DFT results

- Mn-for-B substitution in a suspended h-BN monolayer: r2SCAN+rVV10 (remark: depends on the cell's size; not checked against measurements) formation energy when neutral (from α-Mn and α-B) 5.25 eV
- WCl5_ads + H_ads → WCl4_ads + HCl_ads on the Si-terminated tetragonal WSi2(112) surface pre-covered by 7.2 hydrogen atoms per square nanometre, A = 1.24 nm²: RPBE//rev-vdW-DF2 (remark: the layer rearranges into a higher form than its reference, and a lower one may exist; the barrier may be too low, as DFT didn't follow the whole path; DFT didn't follow the whole path) activation barrier from the separately adsorbed reactants 1.46 eV
- the aqueous equilibrium [Fe(C2H7NO)(H2O)4]²⁺ ⇌ [Fe(C2H7NO)(OH)(H2O)2]⁺ + H2O + H⁺, ligand, in any protonation state: ethanolamine: r2SCAN-D4/SMD//B3LYP-D4 with no outer waters and a literature proton hydration energy (remark: the same calculation in ωB97M-V/SMD missed its lab check; the method's mean absolute error on like measurements is 4.0 log units) pKa at 25 °C 8.0
- beta-Ga2O3 (C2/m), Sn on Ga's site next to interstitial O, charge 0, spin 1/2, on the Ga site with 6 O at a mean 2.00 Å, about C1 symmetry, nucleus: Ga with 6 O at 1.86 to 2.20 Å, 3.37 Å from the atom with the most spin: r2SCAN on HSE06 geometries (remark: this charge is never the stable one; the isotropic part lacks core polarization; in a test radical the isotropic part was over 25% off the all-electron value) isotropic ⁶⁹Ga hyperfine coupling a -31.6 MHz, axial ⁶⁹Ga hyperfine coupling b (A∥ = a + 2b) 0.61 MHz
- initially bare Si(111), with adatoms and rest atoms (2×2), after adsorbing 1.3 Cl per nm², removal of one surface atom as SiCl(g), 1.53 nm² cell: HSE06//r2SCAN+rVV10 (remark: not checked against measurements; an upper bound) removal energy (at the easiest site found, with any ligands taken from the surface) 5.84 eV
- monoclinic HfO2(-111) hydroxylated to 2.3 bridged and 2.3 terminal OH groups/nm², surface Hf atom (bonded to 6 O, and to F of the adsorbate; 1.5 Å below the adsorbate-free surface's top heavy atom) beside reacted SiMe3F (split into C3H9Si (on O) and F (on Hf)), coverage 0.76 × 10¹⁴ cm⁻²: PBEsol ΔSCF on r2SCAN+rVV10 geometries (remark: its lab check passed, but had no case like this; its calibration, in a metal, may not carry over; other products may be lower; less sure for a transition metal in a compound) core-level Hf 4f7/2 binding energy (from the vacuum level of the adsorbate-free surface, calibrated to one measured line) 21.09 eV
- IrO2 (iridium oxide) (No. 136), Co diffusing by the vacancy mechanism, substituting for Ir, as a complex with a vacant Ir site: optB86b-vdW on r2SCAN geometries (remark: not checked against measurements) solute-vacancy binding energy (positive if they attract) 0.00 eV
- reaction TiCpCl3* + SiI3* → TiCpCl2* + SiClI3* on Si/Ti-terminated Ti5Si3(0001): RPBE//rev-vdW-DF2 (remark: this method puts whole depositions too far uphill; the program warned about an electronic state; an adsorbate's ring lies on the surface, and has nearly left its metal; an adsorbed state has a lower form, perhaps behind a barrier; a pose with a barely broken bond is lower) reaction energy (each species adsorbed separately) 1.22 eV